DFT results

crystal, space group, case, theory, energy difference ΔE with respect to the unstrained lattice [meV atom⁻¹], "average in-plane normal stress (+ tensile, − compressive) [GPa]"
La2O2Se, I4/mmm, +0.5% biaxial strain in the (001) plane, PET-OMat-S (machine-learned potential), 0.523, 0.732